First-principles data

The reaction C4H10O3P* + H2 → BuPO3H2 + H* at a full inhibitor layer of butylphosphonic acid (bound by BuPO3H2 + OH* → PC4H10O3* + H2O; 0.7 per nm²) on methylated a-SiO2 slab modeling SiOCH, bearing 2.8 Si-CH3 groups and 1.4 OH groups per nm² (A = 1.45 nm² per cell) was studied in HSE06-D3(BJ)//r²SCAN+rVV10 (remark: r2SCAN+rVV10 missed its lab check on layers' densities and losses; one patch of a glass that a learned potential made; the slab may have a lower form), where its activation barrier (from the adsorbed state) equals 1.68 eV, its transition-state energy (relative to the separated reactants) equals 1.57 eV, its reaction energy (from the separated reactants to the adsorbed products) equals 0.91 eV, its reaction energy (from the separated reactants to the separated products) equals 1.64 eV and its desorption energy of the gaseous product equals 0.73 eV.

Within rev-vdW-DF2//r²SCAN+rVV10, the reaction N-H* + Hf(NEtMe)4 → N-Hf(NEtMe)3* + HNEtMe (first ligand exchange) on Si(100)-(2×1), with one NH2 and one H on each dimer, and every NH2 on the same side of the row (1.18 nm² cell) (remark: r2SCAN+rVV10 missed its lab check on barriers; crowded by its periodic images) is found to have an activation barrier (from the adsorbed state) of 0.39 eV, a transition-state energy (relative to the separated reactants) of -0.47 eV and a reverse barrier (from the adsorbed products) of 0.50 eV.